r²SCAN run on VBiCaO₅ (space group P1̄) finished: heat of formation = -2.51 eV per atom